First-principles data

| Compound | Space group | Case | Method | Remark | Surface energy σ [J/m2] |
|---|---|---|---|---|---|
| Sr-Pd-In compound SrPdIn4 | P2_1/m, No. 11 | (1 0 0) slab, d_slab = 8.8 Å | PET-OMAD-S (machine-learned potential) | - | 0.8 |
| YScAuAg | F-43m | (110) surface, 9.8 Å film | HISS | doubtful: it includes the strain energy of another functional's geometry | 1.1 |
| Zr2TiGa2 | P4/mbm | (100) surface, 10.5 Å film | HSE06 | doubtful: it includes the strain energy of another functional's geometry | 2.2 |
| Mn-Cu-Ga compound MnCu2Ga | Fm-3m, No. 225 | (1 1 0) slab, d_slab = 6.2 Å | PBEsol | - | 1.6 |
| Mg-Cu-Zn compound Mg4Cu5Zn | P4/mmm, No. 123 | (1 1 0) slab, d_slab = 8.7 Å | PBEsol | - | 1.1 |
| Y-Zn-Ga compound YZn2Ga2 | P4/nmm, No. 129 | (1 0 0) slab, d_slab = 8.1 Å | r2SCAN | - | 1.2 |
| gadolinium vanadium oxide (GdVO3) | Pnma, No. 62 | (1 0 0) slab, d_slab = 11.2 Å | r2SCAN | not the ground state; doubtful: it includes the strain energy of another functional's geometry | 1.5 |
| barium calcium germanide (BaCaGe) | Pnma, No. 62 | (1 0 0) slab, d_slab = 17.0 Å | r2SCAN+SOC | doubtful: it includes the strain energy of another functional's geometry | 0.9 |